Computed values

compound; symmetry; system; theory; remark; local magnetic moment on the Ir atom in charge state +2, within its PAW sphere [Bohr magnetons]; local magnetic moment on the Ir atom in charge state 0, within its PAW sphere [Bohr magnetons]; local magnetic moment on the Ir atom in charge state -2, within its PAW sphere [Bohr magnetons]; local magnetic moment on the Ir atom in charge state -4, within its PAW sphere [Bohr magnetons]
Si₂CN₄; Aea2, orthorhombic; carbon-site iridium; r2SCAN; the spin is unsure; 0.31; 0.34; 0.54; 0.47